First-principles data

RPA+rSE@PBEsol//r2SCAN+rVV10 predicts that SiH₂Cl₂ adsorbed on Si(100)-(2×1) with one OH and one H per dimer, all OH on the same side of the row (associative (non-dissociative) adsorption at 0.85 nm⁻²) (remark: not checked against measurements) has a binding energy to the surface (negative if bound) of -0.48 eV. r2SCAN ΔSCF on r2SCAN+rVV10 geometries predicts that a Si atom (bonded to 2 H and 2 Br) of gaseous dibromosilane (SiH2Br2) (isolated gas-phase molecule) has an EB(Si 2p3/2) (E_vac = 0, calibrated to one experimental line) of 108.54 eV, a Si 2p3/2 binding energy shift relative to Si bonded to 4 H in gas-phase SiH₄ of 1.44 eV, an initial-state component of the Si 2p3/2 binding energy shift with respect to Si coordinated by 4 H atoms in gaseous SiH₄ of 2.08 eV and a final-state relaxation contribution to the Si 2p3/2 chemical shift from silicon bonded to 4 hydrogen atoms in the free SiH₄ molecule of -0.64 eV. r2SCAN+rVV10 on rescaled PBEsol geometries gives the cubic RuAl(320) surface (Pm3̄m) (miscut from (110), not reconstructed, second most favorable edge in PBEsol at the middle of the chemical potential range, most undercoordinated atom Ru with 8 neighbors, 0.5 Al atoms per period short of the bulk-plus-terrace count) (remark: not checked against measurements; run without spin, though a magnetic state lies lower) a work function φ of 4.60 eV. HSE06 on r2SCAN+rVV10 geometries gives a freestanding (101)-oriented monoclinic ZrO₂ (P21/c) thin film with a thickness of 8 cation layers (clean surface) (remark: not checked against measurements; the k-mesh can miss a band edge) an electron affinity from the bulk CBM, averaged over both surfaces of 1.63 eV.